Computed values

Task: estimate the CCSD(T)//PBE0-D3(BJ) result for the gas-phase reaction Y(NMe2)3 + H2O → Y(NMe2)2(OH) + HNMe2 (remark: not checked against measurements).
Answer: reaction enthalpy at 298 K -73.2 kJ mol⁻¹

Q: What does r2SCAN+rVV10 give for ClF₃ adsorbate on a distorted, bare cubic TaN(100) slab (coverage 0.65 per nm², reacted: split into Cl (on Ta) and 3 × F (on Ta), 3 Cl-F bonds opened) (remark: the thin slab distorts; the surface is metastable, as it has a lower form)?
A: The minimum Cl-Ta distance between adsorbate Cl and surface Ta is 2.38 Å and the minimum F-Ta distance between adsorbate F and surface Ta is 1.90 Å.

Task: estimate the r²SCAN result for an O atom (bonded to 2 In and 1 Ga; to 3 In and 1 Ga without the defect; 2.99 Å from the defect) at an O vacancy holding one H (charge -1; as H on metal; the missing O was bonded to 2 In and 1 Ga; nearest metals In at 1.8 Å, Ga at 2.1 Å, In at 2.4 Å, In at 3.5 Å and Ga at 3.5 Å) in a-InGaZnO₄ (cooling rate 270 K/ps) (remark: not checked against measurements; a learned potential made the glass; it may ionize in a larger cell; metals trap two of the electrons, and in HSE06 such forms are almost never as stable as charge +1; without the cell's charged background, about 0.2 eV higher per unit of positive charge; with the core hole its sign may differ).
Answer: O 1s XPS binding energy shift (initial-state approximation) referenced to the mean of all O sites in the defect-free film -0.65 eV and initial-state O 1s core-level binding energy shift relative to the same atom in the defect-free structure -0.64 eV

Task: estimate the HISS result for V_O in a-In-Zn-O (In:Zn = 1:2) (S5 (156-atom structural model)) (remark: a learned potential made the glass; not checked against measurements).
Answer: minimax barrier for long-range diffusion starting at the lowest-energy site, charge state +2 1.32 eV